Calculated properties

compound & system & functional & remark & energy of adsorption, negative when adsorption is favorable [eV] \\
\hline
COS precursor or reactant on an unpassivated monoclinic ZrO$_2$($\bar{1}$11) surface & molecular adsorption, coverage 0.75 nm⁻² & rev-vdW-DF2//r2SCAN+rVV10 & not checked against measurements & -1.12 \\